{"formula": "HfCp(NMe2)3 adsorbed on bare NiAl(110)", "case": "not dissociated, surface concentration 1.08E14 cm-2", "xc": "rev-vdW-DF2", "shortest N-Al bond length between adsorbate and surface [Å]": 2.11}
{"formula": "(CH3)3CNH adsorbed on Al-terminated Al3Ta(110)", "xc": "rev-vdW-DF2", "minimum adsorbate–surface N–Al distance [Å]": 2.01, "maximum C–C bond distance in the adsorbate [Å]": 1.53, "C-N bond length of the adsorbed species [Å]": 1.51}